Simulation summary

[PET-OMat-S (machine-learned potential)] (110) Ti4MoCo3 surface (P4/mmm), 10.7 Å film: E_surf = 1.89 J/m2
[HSE06] (001) Mn3P surface (Cmcm), 5.2 Å film (remark: not the ground state; doubtful: it includes the strain energy of another functional's geometry): E_surf = 0.54 J/m2
[r2SCAN] (10-10) Mg3RuRh2Sn3 surface (P-62m), 19.5 Å film: E_surf = 1.32 J/m2
[SOGGA] (001) Au8ZnAl2 surface (P-1), 19.8 Å film (remark: doubtful: it includes the strain energy of another functional's geometry): E_surf = 1.23 J/m2
[r2SCAN] (010) Sr2LuBiO6 surface (P21/c), 5.9 Å film: E_surf = 1.23 J/m2
[HSE06] (001) Cu7GaAl4 surface (P-1), 19.0 Å film (remark: doubtful: it includes the strain energy of another functional's geometry): E_surf = 1.05 J/m2
[r2SCAN+SOC] (001) Nb3WMo8 surface (Immm), 14.2 Å film (remark: doubtful: it includes the strain energy of another functional's geometry): E_surf = 3.61 J/m2
[HSEsol] In4GaN5 (Imm2), (100) surface, 5.2 Å film (remark: doubtful: it includes the strain energy of another functional's geometry): E_surf = 1.66 J/m2